| compound | space group | case | method | remark | electron effective mass m* [mₑ] |
|---|---|---|---|---|---|
| Tl2SnCl6 | Fm-3m | +0.8% biaxial strain in the (110) plane | DFT-PBE | - | 0.56 |
| TiSi2O6 | C222 | +1.5% biaxial strain in the (001) plane, other dimensions held | DFT-PBEsol | doubtful | 2.87 |